[PET-OMat-S (machine-learned potential)] intermetallic NiZn2Cu5 in Pmmm: volume per atom = 12.2 Å^3/atom
[PET-OMAD-S (machine-learned potential)] Cd3Zn2Te5 in I-4m2: lowest zone-center optical phonon frequency (negative if imaginary) = 32.39 cm-1
[r2SCAN+D3(BJ)] SnPt2Se6 (tin platinum selenide) in C2/m, +0.5% [010] uniaxial strain: CBM effective mass = 0.42 m₀
[LDA] MgLa2HfO6 (magnesium lanthanum hafnium oxide) in R-3: E_form = -3.71 eV atom⁻¹
[LDA] Mg2PbZnTe4 (magnesium lead zinc telluride) in Pm: volume per atom = 31.5 Å^3/atom
[PET-OMat-S (machine-learned potential)] Y2Cr2C3 (yttrium chromium carbide) in C2/m, -1% (001) biaxial strain: strain energy = 1.950 meV atom⁻¹, average in-plane stress (σxx + σyy)/2 (tensile > 0) = -2.449 GPa
[EAM (force field)] PtPd15 in P-6m2: C44 = 37.32 GPa, Voigt-Reuss-Hill Poisson ratio ν_VRH = 0.376, longitudinal sound speed in the polycrystalline material = 4.568 km/s, aggregate shear-wave velocity VS = 2.035 km/s, Debye characteristic temperature from elastic data = 278.4 K
[PET-OMat-S (machine-learned potential)] LaGe3 (lanthanum germanide) in P6_3/mmc: C44 = 17.71 GPa, Voigt-Reuss-Hill Poisson ratio ν_VRH = 0.288, longitudinal sound speed in the polycrystalline material = 3.745 km/s, aggregate shear-wave velocity VS = 2.044 km/s, Debye characteristic temperature from elastic data = 240.9 K